Computed values

Within SevenNet-l3i5 (machine-learned potential), Cs<sub>2</sub>KRbAg<sub>2</sub>P<sub>2</sub> [Pm, monoclinic] is found to have a G<sub>Hill</sub> of 5.96 GPa, a polycrystalline Young's modulus (Hill) of 15.71 GPa, a frequency of the highest optical mode at Γ in the computed cell of 285.1 1/cm, a Poisson's ratio (Voigt–Reuss–Hill average) of 0.319, an aggregate compressional wave velocity V<sub>P</sub> of 2.345 km/s and a polycrystalline shear wave velocity of 1.210 km/s.
Within r²SCAN, Pb2GeSn [P3m1] (-1.6% biaxial strain in the (0001) plane) is found to have a softest optical mode frequency at q = 0 (negative if unstable) of 19.78 1/cm.
Within r²SCAN, BeSe (beryllium selenide) [P4<sub>2</sub>/mnm, tetragonal] ([001] axis strained uniaxially by -2%) is found to have a softest optical mode frequency at q = 0 (negative if unstable) of 41.82 1/cm, a directionally averaged lattice thermal conductivity κ<sub>L</sub> at room temperature of 40.87 W/(m·K), a κ<sub>L</sub> perpendicular to c at room temperature of 32.97 W/(m·K), a κ<sub>L</sub>,c(300 K) of 56.66 W/(m·K) and a mean phonon thermal conductivity κ<sub>ph</sub> at room temperature, excluding phonon-isotope scattering of 52.16 W/(m·K).
Within LDA, ordered PbCdSe₀.₅S₀.₅Te [Pm, #6] (remark: without LO-TO splitting) is found to have a maximum zone-center phonon frequency (no LO-TO splitting) of 186 1/cm.
MgCdPbZnSe<sub>4</sub> [I-4, tetragonal] (+2% axial strain along [110] at fixed cross-section) was studied in PET-OMAD-S (machine-learned potential), where its strain energy E<sub>s</sub> equals 1.941 meV/atom and its σ (uniaxial, tension positive) equals 1.078 GPa.
YCuIn<sub>5</sub> [P4/mmm, tetragonal] was studied in HSE06 (remark: without LO-TO splitting), where its maximum zone-center phonon frequency (no LO-TO splitting) equals 168 1/cm.
LiSn<sub>2</sub>Br<sub>5</sub> [P-1, triclinic] (fixed LiSn<sub>2</sub>Cl<sub>5</sub> cell) was studied in evGW0@r2SCAN, where its computed VBM–CBM gap equals 2.71 eV.
Rh<sub>4</sub>S<sub>3</sub>OCl<sub>4</sub> [P3m1, trigonal] was studied in BEEF-vdW (remark: doubtful: it relaxed to a cell whose proportions differ from the given one's by over 8%), where its formation energy equals -0.60 eV atom⁻¹.
Within rVV10, CuAlSe<sub>2</sub> (copper aluminium diselenide) [Pm, monoclinic] (at a pressure of 0.5 GPa) is found to have a length of lattice vector a of 3.916 angstrom, a b-axis lattice constant of 3.916 angstrom, a lattice constant c of 5.607 angstrom, a mass density of 4.799 g/cm^3, a mean nearest-neighbor separation of 2.498 angstrom and a Se-site bond length averaged over the 4 nearest neighbours of 2.501 angstrom. When CuAlSe2 (chalcopyrite, I-42d) at ambient pressure is measured, the density is 4.7 g/cm³.
Within optB88-vdW, GeS (germanium monosulfide) [Pmn2<sub>1</sub>, orthorhombic] is found to have a softest optical mode frequency at q = 0 (negative if unstable) of 74.98 1/cm.
PdSe<sub>6</sub>Br<sub>2</sub> [P-1, triclinic] was studied in SG4, where its computed VBM–CBM gap equals 0.71 eV.
HfZrRu<sub>2</sub>Bi<sub>2</sub> [P-4m2, tetragonal] was studied in r²SCAN, where its mass density equals 11.21 g/cm^3, its mean nearest-neighbor separation equals 2.774 angstrom, its length of lattice vector a equals 4.533 angstrom, its lattice constant c equals 6.416 angstrom and its Bi-site bond length averaged over the 4 nearest neighbours equals 2.776 angstrom.